DFT results

Calculations on rhombohedral AlAuS₂ (space group R3̄m, rhombohedral) with DFT-HSE06 yield a calculated electronic band gap of 2.43 eV.
With r²SCAN+rVV10, we obtain for NaYZnSe3 (space group R3m) a calculated electronic band gap of 2.08 eV.